DFT results

r2SCAN+rVV10 run on B2CS in I-42d finished: electron effective mass = 0.35 m0
hybrid DFT (HSE06) run on magnesium copper oxide MgCu3O4 in Cmmm (remark: doubtful: it includes the strain energy of another functional's geometry) finished: E_f = -1.14 eV/atom
DFT (r2SCAN) run on α′-Ag3In in Pm-3m, Bi substituting for In, 1 in 8 (remark: doubtful) finished: electronic density of states near the Fermi level (within about 0.4 eV) = 0.316 states/eV per atom
DFT (PBEsol) run on Sr2ScO3F in P4/nmm, neutral Sr vacancy (22-fold site), 28-atom cell (remark: doubtful: the moment doesn't fit the electron count, so bands are partly filled on this k-mesh) finished: total magnetic moment per cell = 1.875 μ_B, highest spin moment of any atom = 0.381 μ_B
DFT (r2SCAN) run on intermetallic VZn7 in Fm-3m finished: a-axis length = 7.640 Å
rev-vdW-DF2 run on intermetallic Ca2Ga2Al5 in P4/mmm, neutral gallium-on-aluminum antisite (10-fold site), 36 atoms per supercell finished: electronic density of states near the Fermi level (within about 0.4 eV) = 0.336 states/eV per atom
WC run on strontium platinum hydride SrPtH4 in Immm, (001) surface, t_film = 7.0 Å finished: VBM depth below vacuum = 6.08 eV
DFT (r2SCAN) run on Mg3Al2Se6 in R3, Cu substituting for Mg, 1 in 9 finished: total magnetic moment per cell = 1 μ_B, highest spin moment of any atom = 0.306 μ_B
DFT (r2SCAN) run on CdPb2Se2Te in P-3m1, (10-10) surface, t_film = 11.1 Å finished: surface energy per unit area = 0.36 J m⁻²
hybrid DFT (HSE06) run on Al3Ga2PAs4 in R3m, (11-20) surface, t_film = 4.0 Å finished: electron affinity χ = 3.48 eV
TASK run on intermetallic WCr8 in I4/mmm, (110) surface, t_film = 12.1 Å finished: work function φ = 4.45 eV
SevenNet-l3i5 (machine-learned potential) run on Li6PO5Br in F-43m, neutral Br vacancy, 52-atom cell, from the pure elements finished: defect formation energy = 3.40 eV
DFT-LDA run on intermetallic SrAg2Zn in R3m, (11-20) surface, t_film = 4.5 Å finished: surface energy per unit area = 1.07 J m⁻²
HISS+SOC run on Ag2TeS3 in Cc, (010) surface, t_film = 5.7 Å finished: VBM depth below vacuum = 6.30 eV
PET-MAD-S 1.6 (machine-learned potential) run on MgBa2S2I2 in I4/mmm finished: elastic constant C44 = 13.11 GPa, Poisson's ratio (Hill) = 0.259, longitudinal sound speed in the polycrystalline material = 3.571 km/s, isotropic aggregate VS = 2.036 km/s, ΘD (elastic) = 211.9 K
DFT (PBEsol) run on Ni2LiIO6 in R3, neutral vacancy on the oxygen sublattice (4-fold site), 40 atoms per supercell finished: average nearest-neighbor outward relaxation at the defect site = 0.093 Å, largest atomic shift in the host crystal = 0.410 Å
DFT (r2SCAN) run on copper gallium telluride CuGa5Te8 in C2 finished: a-axis length = 8.466 Å, b = 11.89 Å, c-axis length = 8.473 Å
DFT (PBEsol) run on yttrium palladium silicide YPd2Si2 in I4/mmm, platinum dopant on a palladium site, 5.56% Pt doping finished: electronic density of states near the Fermi level (within about 0.4 eV) = 0.495 states/eV per atom
PET-OMat-S (machine-learned potential) run on Ni3Pd3GeSi2 in P-62m finished: bulk modulus B0 = 173 GPa
hybrid DFT (HSE06) run on intermetallic PdRh4Pt3Ag4 in Cm finished: volume = 15.3 Å3/atom
DFT (PBEsol) run on strontium calcium germanide SrCa3Ge2 in Pmc2_1 finished: volume = 28.4 Å3/atom
DFT (PBEsol) run on AlGaPSb in P2/m, neutral gallium-on-phosphorus antisite, 32 atoms per supercell (remark: doubtful) finished: total magnetic moment per cell = 0.311 μ_B, highest spin moment of any atom = 0.028 μ_B
WC run on Mo3W2S2Se8, two-dimensional structure finished: VBM depth below vacuum = 5.41 eV
DFT (r2SCAN) run on InCdAsS in R3m, (11-20) surface, t_film = 8.5 Å finished: electron affinity χ = 4.00 eV